Computed values

Calculations on the ordered Hf0.5Ti0.5Si (010) surface [P21/m] (3.7 Å film) with DFT (PBE) yield a work function of 4.21 eV.

With DFT (PBE), we obtain for the B2FeNi (010) surface [Amm2] (5.8 Å film) a work function of 4.67 eV.

Measurements on Fe (Im-3m) find a work function of 4.31 eV (polycrystal). Calculations on the hcp Fe (0001) surface (3.8 Å film) with DFT (PBEsol) (remark: doubtful) yield a work function of 4.00 eV.

Calculations on the As4CaNi4Sr (010) surface [C2/m] (6.1 Å film) with DFT (PBEsol) yield a work function of 3.92 eV.